Q: What does r2SCAN give for ZrTa₂PdZn₂ in I4mm, tetragonal (remark: doubtful: the cell and its end members may not have kept one structure)?
A: The ΔH_mix relative to Zr₃PdZn₂ (P4/mmm) and Ta₃PdZn₂ (P4/mmm) is 23.68 meV/atom.